First-principles data

We ran r²SCAN+rVV10 on a top Y atom (originally bonded to 5 O) carrying 3 Cl and 2 NMe3 (the surface has 3 H on its O atoms) on bare bixbyite-type Y$_{2}$O$_{3}$(111) (1.94 nm² cell) (remark: a state may be metastable) and found that its Bader charge of the Y atom is 2.16 e, its total Bader charge on the ligands is -2.36 e, its outward movement of the Y atom is 2.25 Å, its shortest Y–surface bond length is 2.02 Å and its number of bonds anchoring the yttrium atom to the surface that remain is 1.